| Crystal | Symmetry | Method | Enthalpy of formation [eV atom⁻¹] |
|---|---|---|---|
| Mg3Y3IrPt2 | P-62m | r2SCAN | -0.92 |
| LaCo4B4 | P4_2/n | PBEsol | -0.50 |